Calculated properties

compound, space group, system, theory, remark, result
bilayer of WSiGeN4 (N-Si-N-W-N-Ge-N from the bottom) on MoSi2N4 in AbBcBbA CbBaBbC stacking, -, "sites lettered from the bottom, anions in capitals, strained to a common lattice", rev-vdW-DF2, not checked against measurements, VBM energy with the top-side vacuum level set to zero -5.846 eV; vacuum-aligned CBM (top-side vacuum reference) -4.495 eV
alpha-Al2O3, R-3c, "F on O's site next to Hf on Al's site, charge -2", r²SCAN, -, average partial charge from Bader analysis of 2 oxygen atoms 2.7 Å away from the defect center -1.67 e; Bader charge of one Al atom 2.7 Å from the defect center 2.52 e; q_Bader(O) for one atom 3.0 Å from the defect center (lower of 2 distinct values at this distance) -1.67 e; q_Bader(O) for one atom 3.0 Å from the defect center (higher of 2 distinct values at this distance) -1.59 e; Bader charge of one O atom 3.1 Å from the defect center -1.70 e; average partial charge from Bader analysis of 2 oxygen atoms 3.2 Å away from the defect center -1.70 e
"AB-type thermal ALD of Cu on Cu(111) (A = [CuI]3, B = SiH(CH3)3)", -, "doses: 10 Pa for 2 s then 100 Pa for 10 s, with 5 s purges", a mean-field microkinetic model on optB88-vdW//rev-vdW-DF2 (worse than guessing on published processes), "this model missed its lab check; growth may be false or begin too cold, as the functionals may put it too far downhill; unlimited, CVD-like growth from an endless supply of gas", net growth per cycle (GPC) of Cu at 400 °C 46 atoms/nm²
bromine transfer from adsorbed SiBrI3 to the Si-terminated HfSi(210) surface (b < c < a setting) to form adsorbed SiI3, -, -, rev-vdW-DF2, this method missed its lab check; it probably has a faster way to split; a reactant or product has no intact minimum, transition-state energy referenced to the vapor-phase reactant -3.28 eV